Computed values

At the r2SCAN level, SmPt2Si2 [P4/nmm] shows a formation energy of -1.2 eV per atom.

At the HSEsol level, copper metavanadate [P-1] shows a formation energy of -2.1 eV per atom.